Simulation summary

Compound & Symmetry & Case & Functional & Remark & Result \\
\hline
tetragonal B2AsP & P-4m2 & (0 0 1) surface plane, outermost layer a half layer of As, subsurface B & r2SCAN meta-GGA & - & surface formation energy 2.78 J/m² \\
dehydrated dioptase (copper(II) metasilicate) & - & (11-20) surface plane, outermost layer 2 O, subsurface Si, from the bulk band edges & r2SCAN meta-GGA & - & CBM depth below vacuum 6.40 eV \\
trigonal MgSb4Te7 & P-3m1 & (0001) surface plane, outermost layer Te, subsurface Sb, Te and Sb, from the bulk band edges & HSE06 hybrid DFT & - & ionisation energy 4.72 eV \\
B-ditantalum pentoxide & - & arsenic-on-oxygen substitution, site 8f at 0.11 0.45 0.97 & r2SCAN with HSE06 band edges & further charges may be stable & zero-phonon transition energy for hole capture by the q = -1 defect 3.50 eV; lattice relaxation energy for hole capture by the -1 charge state 0.77 eV; mean energy of the phonons coupled to hole capture by a centre of charge -1 58 meV; S (Huang–Rhys, lower bound) for h⁺ capture at q = -1 13.3; classical hole capture barrier from the configuration coordinate diagram (initial charge -1) 2.40 eV; Eem (radiative h⁺ capture, initial charge -1) 2.73 eV \\
orthorhombic Mg2GeSe4 & Pnma & germanium antisite on the magnesium site, site 4a at 0 0 0 & DD-RSH-CAM & further charges may be stable & (+/2+) charge transition level above the VBM 0.81 eV; (+/2+) charge transition level below the CBM 2.12 eV; (0/+) charge transition level above the VBM 1.08 eV; (0/+) charge transition level below the CBM 1.85 eV \\
Gd2Ni2In & Cmmm & (010) surface, ending in half a plane of In over Gd & r2SCAN meta-GGA & - & surface formation energy 1.18 J/m² \\
orthorhombic calcium titanium trioxide & - & niobium-on-titanium substitution & HSE06 hybrid DFT & further charges may be stable; By its imaginary polar vibration the perfect crystal would distort at 0 K, and these numbers are for the undistorted form & (0/+) charge transition level above the VBM 3.92 eV; (0/+) charge transition level below the CBM 0.00 eV \\
GaAlTeO6 & P42nm & (110) surface, ending in 3 O over Ga2Al2Te2O6, from the bulk band edges & r2SCAN meta-GGA & - & CBM depth below vacuum 5.82 eV \\
monoclinic ZrO2 & P21/c & Ge on Zr's site next to Ta on Zr's site & HSE06 hybrid DFT & shallow levels aren't counted & highest stable charge state q_max 2 e \\
tetragonal YBiCu2O2S2 & P4mm & (1 0 0) surface plane, outermost layer YCuOS, subsurface BiCuOS, from the bulk band edges & HSE06 hybrid DFT & - & ionisation energy 5.16 eV \\
monoclinic BaPd(PO4)2 & C2/m & nitrogen-on-oxygen substitution, site 8j at 0.01 0.26 0.31, in equilibrium with the phases into which the crystal would decompose & r2SCAN with HSE06 band edges & - & formation energy (charge +1, Fermi level at VBM) 4.61 eV; formation energy (charge 0, Fermi level at VBM) 5.01 eV; formation energy (charge -1, Fermi level at VBM) 7.45 eV \\
HfZrO4 & Pc & Sr on Hf's site next to Y on Zr's site, an ordered alloy & HSE06 hybrid DFT & the host may rearrange around Sr_Hf–Y_Zr(+1); shallow levels aren't counted & highest stable charge state q_max 1 e \\